Calculated properties

Crystal	Space group	System	Theory	Computed band gap E_g [eV]
rhombohedral Ge1 H3 Rb1	R3m	using the CsGeH3 cell parameters	GW (G₀W₀@r2SCAN)	3.47
hexagonal Ba1 Cu1 Si1	P-6m2	-	PBEsol	0.00